the second transition state in the aqueous cleavage of the Ga-O bond of GaCl2(H2O)-OGa(OH)2(H2O) (a cluster model of Ga2O3) by H2O2 (keeping its O-O bond), 3 further explicit waters, etchant at 1 mol/L, a path on which the metal first binds the new group; at this point: Ga-O breaks
functional: B3LYP-D4/C-PCM
Ga-O distance (bond to the leaving group): 2.562 Å
magnitude of the imaginary frequency: 68 cm-1